Calculated properties

Within r²SCAN, Ga3 Ni1 Zr2 (space group Cm) is found to have an electrical resistivity of a square nanowire 8 nm wide at room temperature (r2SCAN, with any SOC correction) of 56.4 μΩ-cm, a r2SCAN Drude scattering time τ of electrons at room temperature, including any SOC correction of 10.9 fs, a phonon-limited electrical resistivity at 77 K from the Ziman formula of 6.79 μΩ-cm, an unscreened plasma frequency (r2SCAN, spin-orbit corrected where applicable) of 3.29 eV, a d ln ρ<sub>e</sub>-ph/dT at room temperature (r2SCAN, SOC-corrected where applicable) of 0.358 % per K and a r2SCAN electrical resistivity anisotropy ratio (max/min, including any SOC correction) of 1.74.
TiMoS3 (space group P21/m) was studied in r²SCAN, where its electrical resistivity of a square nanowire 8 nm wide at room temperature (r2SCAN, with any SOC correction) equals 119.7 μΩ-cm, its τ<sub>Drude</sub>(300 K) equals 7.5 fs, its phonon contribution to the resistivity at 77 K from Ziman's formula with the r2SCAN functional and any spin-orbit coupling (SOC) correction equals 15.82 μΩ-cm, its r2SCAN plasma frequency equals 2.49 eV, its d ln ρ<sub>e</sub>-ph/dT at room temperature (r2SCAN, SOC-corrected where applicable) equals 0.371 % per K and its r2SCAN electrical resistivity anisotropy ratio (max/min, including any SOC correction) equals 1.84.
Within r²SCAN, Ru2Al3 (space group I4/mmm) is found to have an electrical resistivity of a square nanowire 8 nm wide at room temperature (r2SCAN, with any SOC correction) of 15.5 μΩ-cm, a r2SCAN Drude scattering time τ of electrons at room temperature, including any SOC correction of 30.0 fs, a phonon-limited electrical resistivity at 77 K from the Ziman formula of 0.91 μΩ-cm, an unscreened plasma frequency (r2SCAN, spin-orbit corrected where applicable) of 4.41 eV, a d ln ρ<sub>e</sub>-ph/dT at room temperature (r2SCAN, SOC-corrected where applicable) of 0.397 % per K and a r2SCAN electrical resistivity anisotropy ratio (max/min, including any SOC correction) of 3.31.
Within r²SCAN, A15 Mo3Al (space group Pm-3n) is found to have an electrical resistivity of a square nanowire 8 nm wide at room temperature (r2SCAN, with any SOC correction) of 44.9 μΩ-cm, a r2SCAN Drude scattering time τ of electrons at room temperature, including any SOC correction of 13.0 fs, a phonon contribution to the resistivity at 77 K from Ziman's formula with the r2SCAN functional and any spin-orbit coupling (SOC) correction of 2.16 μΩ-cm, an unscreened plasma frequency (r2SCAN, spin-orbit corrected where applicable) of 4.20 eV, a d ln ρ<sub>e</sub>-ph/dT at room temperature (r2SCAN, SOC-corrected where applicable) of 0.387 % per K and a r2SCAN electrical resistivity anisotropy ratio (max/min, including any SOC correction) of 1.00.
Mo2BC (space group Cmcm) was studied in r²SCAN, where its electrical resistivity of a square nanowire 8 nm wide at room temperature (r2SCAN, with any SOC correction) equals 49.1 μΩ-cm, its r2SCAN Drude scattering time τ of electrons at room temperature, including any SOC correction equals 4.9 fs, its phonon contribution to the resistivity at 77 K from Ziman's formula with the r2SCAN functional and any spin-orbit coupling (SOC) correction equals 7.65 μΩ-cm, its unscreened plasma frequency (r2SCAN, spin-orbit corrected where applicable) equals 4.87 eV, its d ln ρ<sub>e</sub>-ph/dT at room temperature (r2SCAN, SOC-corrected where applicable) equals 0.366 % per K and its r2SCAN electrical resistivity anisotropy ratio (max/min, including any SOC correction) equals 1.78.
N5 Zr6 (space group C2/m) was studied in r²SCAN, where its electrical resistivity of a square nanowire 8 nm wide at room temperature (r2SCAN, with any SOC correction) equals 53.8 μΩ-cm, its r2SCAN Drude scattering time τ of electrons at room temperature, including any SOC correction equals 7.9 fs, its phonon contribution to the resistivity at 77 K from Ziman's formula with the r2SCAN functional and any spin-orbit coupling (SOC) correction equals 3.61 μΩ-cm, its unscreened plasma frequency (r2SCAN, spin-orbit corrected where applicable) equals 3.82 eV, its d ln ρ<sub>e</sub>-ph/dT at room temperature (r2SCAN, SOC-corrected where applicable) equals 0.439 % per K and its r2SCAN electrical resistivity anisotropy ratio (max/min, including any SOC correction) equals 1.42.
Within r²SCAN, Ag3 Cd2 (space group C2/m) (spin-orbit: if heavy) is found to have an electrical resistivity of a square nanowire 8 nm wide at room temperature (r2SCAN, with any SOC correction) of 14.5 μΩ-cm.
Within r²SCAN, Al1 La2 Si3 (space group Imm2) is found to have an electrical resistivity of a square nanowire 8 nm wide at room temperature (r2SCAN, with any SOC correction) of 29.4 μΩ-cm, a r2SCAN Drude scattering time τ of electrons at room temperature, including any SOC correction of 14.2 fs, a phonon contribution to the resistivity at 77 K from Ziman's formula with the r2SCAN functional and any spin-orbit coupling (SOC) correction of 2.90 μΩ-cm, an unscreened plasma frequency (r2SCAN, spin-orbit corrected where applicable) of 3.92 eV, a d ln ρ<sub>e</sub>-ph/dT at room temperature (r2SCAN, SOC-corrected where applicable) of 0.384 % per K and a r2SCAN electrical resistivity anisotropy ratio (max/min, including any SOC correction) of 1.76.
Within r²SCAN, La3 Mg1 O1 (space group Pm-3m) is found to have an electrical resistivity of a square nanowire 8 nm wide at room temperature (r2SCAN, with any SOC correction) of 34.9 μΩ-cm, a τ<sub>Drude</sub>(300 K) of 9.8 fs, a phonon contribution to the resistivity at 77 K from Ziman's formula with the r2SCAN functional and any spin-orbit coupling (SOC) correction of 5.03 μΩ-cm, a r2SCAN plasma frequency of 4.38 eV, a d ln ρ<sub>e</sub>-ph/dT at room temperature (r2SCAN, SOC-corrected where applicable) of 0.352 % per K and a r2SCAN electrical resistivity anisotropy ratio (max/min, including any SOC correction) of 1.00.
Within r²SCAN, N3 Sc1 Ti2 (space group P-3m1) is found to have an electrical resistivity of a square nanowire 8 nm wide at room temperature (r2SCAN, with any SOC correction) of 34.9 μΩ-cm, a r2SCAN Drude scattering time τ of electrons at room temperature, including any SOC correction of 6.8 fs, a phonon contribution to the resistivity at 77 K from Ziman's formula with the r2SCAN functional and any spin-orbit coupling (SOC) correction of 2.06 μΩ-cm, an unscreened plasma frequency (r2SCAN, spin-orbit corrected where applicable) of 5.12 eV, a temperature coefficient of resistivity (TCR) due to electron-phonon scattering at room temperature of 0.448 % per K and a r2SCAN electrical resistivity anisotropy ratio (max/min, including any SOC correction) of 1.55.
niobium indium carbide MAX phase was studied in r²SCAN, where its electrical resistivity of a square nanowire 8 nm wide at room temperature (r2SCAN, with any SOC correction) equals 32.8 μΩ-cm, its r2SCAN Drude scattering time τ of electrons at room temperature, including any SOC correction equals 11.3 fs, its phonon contribution to the resistivity at 77 K from Ziman's formula with the r2SCAN functional and any spin-orbit coupling (SOC) correction equals 2.84 μΩ-cm, its unscreened plasma frequency (r2SCAN, spin-orbit corrected where applicable) equals 4.24 eV, its d ln ρ<sub>e</sub>-ph/dT at room temperature (r2SCAN, SOC-corrected where applicable) equals 0.402 % per K and its maximum-to-minimum directional resistivity ratio equals 2.06.
Within r²SCAN, Ag2 Mg1 (space group Cmcm) is found to have an electrical resistivity of a square nanowire 8 nm wide at room temperature (r2SCAN, with any SOC correction) of 13.3 μΩ-cm, a r2SCAN Drude scattering time τ of electrons at room temperature, including any SOC correction of 17.4 fs, a phonon contribution to the resistivity at 77 K from Ziman's formula with the r2SCAN functional and any spin-orbit coupling (SOC) correction of 0.79 μΩ-cm, an unscreened plasma frequency (r2SCAN, spin-orbit corrected where applicable) of 8.18 eV, a d ln ρ<sub>e</sub>-ph/dT at room temperature (r2SCAN, SOC-corrected where applicable) of 0.353 % per K and a maximum-to-minimum directional resistivity ratio of 1.14.
Within r²SCAN, Ca3 In4 Mg4 (space group Immm) is found to have an electrical resistivity of a square nanowire 8 nm wide at room temperature (r2SCAN, with any SOC correction) of 38.5 μΩ-cm, a τ<sub>Drude</sub>(300 K) of 10.3 fs, a phonon contribution to the resistivity at 77 K from Ziman's formula with the r2SCAN functional and any spin-orbit coupling (SOC) correction of 6.61 μΩ-cm, a r2SCAN plasma frequency of 3.79 eV, a d ln ρ<sub>e</sub>-ph/dT at room temperature (r2SCAN, SOC-corrected where applicable) of 0.349 % per K and a r2SCAN electrical resistivity anisotropy ratio (max/min, including any SOC correction) of 1.59.
N1 Zr2 (space group P4<sub>2</sub>/mnm) was studied in r²SCAN, where its electrical resistivity of a square nanowire 8 nm wide at room temperature (r2SCAN, with any SOC correction) equals 22.3 μΩ-cm, its r2SCAN Drude scattering time τ of electrons at room temperature, including any SOC correction equals 11.3 fs, its phonon-limited electrical resistivity at 77 K from the Ziman formula equals 2.68 μΩ-cm, its unscreened plasma frequency (r2SCAN, spin-orbit corrected where applicable) equals 3.98 eV, its d ln ρ<sub>e</sub>-ph/dT at room temperature (r2SCAN, SOC-corrected where applicable) equals 0.420 % per K and its r2SCAN electrical resistivity anisotropy ratio (max/min, including any SOC correction) equals 2.81.
Ga1 La3 O1 (space group Pm-3m) was studied in r²SCAN, where its electrical resistivity of a square nanowire 8 nm wide at room temperature (r2SCAN, with any SOC correction) equals 41.4 μΩ-cm, its r2SCAN Drude scattering time τ of electrons at room temperature, including any SOC correction equals 10.7 fs, its phonon contribution to the resistivity at 77 K from Ziman's formula with the r2SCAN functional and any spin-orbit coupling (SOC) correction equals 5.67 μΩ-cm, its unscreened plasma frequency (r2SCAN, spin-orbit corrected where applicable) equals 3.95 eV, its d ln ρ<sub>e</sub>-ph/dT at room temperature (r2SCAN, SOC-corrected where applicable) equals 0.355 % per K and its r2SCAN electrical resistivity anisotropy ratio (max/min, including any SOC correction) equals 1.00.
C1 Y3 (space group R-3m) (spin-orbit: if heavy) was studied in r²SCAN, where its electrical resistivity of a square nanowire 8 nm wide at room temperature (r2SCAN, with any SOC correction) equals 141.3 μΩ-cm.